Calculated properties

Within r2SCAN+rVV10, monoclinic (P21/c) ZrO2 with Ca on 6.25% of the cation sites and Nb on 12.5% of the cation sites (stress-free, one quasi-random Zr26Nb4Ca2O64 cell) is found to have an average Z*<sub>Born</sub>(Nb) of 6.16 e, an average Z*<sub>Born</sub>(Zr) of 5.35 e, an average Z*<sub>Born</sub>(Ca) of 2.57 e and an average Z*<sub>Born</sub>(O) of -2.64 e.